DFT results

Task: estimate the HISS result for V_O with added H near the a-SiO2/a-InGaZnO4 interface (a-InGaZnO4 side of interface 2, d = 2.2 Å) (remark: one site in one model; the passivant doesn't stay bonded at the defect; includes a wider rearrangement of the stack; an unsure charge correction; not checked against measurements).
Answer: E_bind of H (isolated-atom reference, positive = stable against loss of the atom), EF at the amorphous InGaZnO4 CBM 2.41 eV